Calculated properties

Crystal	Space group	Case	Functional	Remark	Result
Ru(0001) with a quarter monolayer of atomic oxygen adsorbed at hcp hollows in a (2×2) arrangement	-	surface Ru atom (bonded to O and 9 Ru, and to Cl of the adsorbate; 1.1 Å below the adsorbate-free surface's top heavy atom; one of 2 alike) beside reacted MoO2Cl2 (split into ClMoO2 (on O and Ru) and Cl (on Ru)), adsorbed at a surface density of 0.99 × 10¹⁴ per cm²	r2SCAN on r2SCAN+rVV10 geometries	other products may be lower	Bader charge of Ru (ground state) 0.34 e; Bader charge of Ru (with the core hole, counting its charge) 0.01 e
clean (110)-oriented RuAl surface	-	surface Ru atom (bonded to 6 Al and 4 Ru, and to S of the adsorbate; 0.1 Å above the adsorbate-free surface's top heavy atom) beside reacted MeSH (split into CH3S (on Ru) and H (on Ru)), adsorbed at a surface density of 1.00 × 10¹⁴ per cm²	r2SCAN on r2SCAN+rVV10 geometries	other products may be lower	Bader charge of Ru (ground state) -1.48 e; Bader charge of Ru (with the core hole, counting its charge) -1.38 e
intermetallic RhAl	No. 221	Ru substituting for Rh at the (110) antiphase boundary, displacement vector 1/2[1-11], after lateral displacement from the ideal structure	r2SCAN	-	Bader charge of Ru (on the site nearest the fault plane) -2.35 e; distance from Ru to its nearest atom (on the site nearest the fault plane) 2.524 Å; Bader charge of Ru (far from the fault) -2.42 e; distance from Ru to its nearest atom (far from the fault) 2.558 Å; relaxation volume (far from the fault) -0.5 Å³
amorphous Ni<sub>60</sub>Nb<sub>40</sub> with one Ni atom replaced by Ru	-	average over sites	r2SCAN	a learned potential made the glass	Bader charge of Ru -0.93 e; Bader volume of Ru 17.5 Å³; magnetic moment of Ru 0.0 μB; distance from Ru to its nearest atom 2.43 Å
Ru atom dissolved interstitially in amorphous Al<sub>3</sub>O<sub>3</sub>N	-	q = +4, ensemble mean over amorphous models, lowest-energy site in each	r2SCAN	a learned potential made the glass	Bader charge of Ru 1.39 e; net spin moment 2 μB
amorphous Ni<sub>50</sub>Ta<sub>50</sub> with one Ni atom replaced by Ru	-	average over sites	r2SCAN	a learned potential made the glass	Bader charge of Ru -1.11 e; Bader volume of Ru 17.4 Å³; magnetic moment of Ru 0.0 μB; distance from Ru to its nearest atom 2.46 Å
Cu	Fm-3m	Ru on Cu's site	r2SCAN	-	Bader charge of Ru -0.23 e; magnetic moment of Ru 0.0 μB; relaxation volume 3.1 Å³; shortest Ru-Cu distance 2.56 Å
titanium nitride (TiN)	No. 225	Ru at the N position (RuN)	r2SCAN	-	Bader charge of Ru -1.30 e; magnetic moment of Ru 0.0 μB; relaxation volume 13.8 Å³; shortest Ru-Ti distance 2.30 Å
Ru adatom on free-standing O-doped 1H-MoSe<sub>2</sub> monolayer (one upper-face Se replaced by O)	-	adsorbed state for incidence from below	r2SCAN+rVV10	-	Bader charge of Ru 0.23 e; Hirshfeld moment of Ru 1.33 μB; net spin moment 2 μB; shortest Ru-Se distance 2.34 Å; shortest Ru-Mo distance 2.74 Å
Ru atom dissolved interstitially in amorphous Ru<sub>50</sub>Ta<sub>50</sub>	-	relaxation started from the biggest holes in the network, averaged over sites	r2SCAN	a learned potential made the glass	Bader charge of Ru (at the easiest hop's saddle) -0.80 e; Bader volume of Ru (at the easiest hop's saddle) 17.5 Å³; magnetic moment of Ru (at the easiest hop's saddle) 0.0 μB; distance from Ru to its nearest atom (at the easiest hop's saddle) 2.44 Å
TiC	Fm-3m	interstitial Ru	r2SCAN	-	Bader charge of Ru -0.43 e; magnetic moment of Ru 0.0 μB; relaxation volume 20.9 Å³; shortest Ru-C distance 2.20 Å; shortest Ru-Ti distance 2.20 Å
Mo	No. 229	Ru replacing Mo at the peak of the γ-surface path for a 1/2[1-11] displacement on (110)	r2SCAN	-	Bader charge of Ru (on the site nearest the fault plane) -0.84 e; distance from Ru to its nearest atom (on the site nearest the fault plane) 2.636 Å; Bader charge of Ru (far from the fault) -0.86 e; distance from Ru to its nearest atom (far from the fault) 2.743 Å; relaxation volume (far from the fault) -1.9 Å³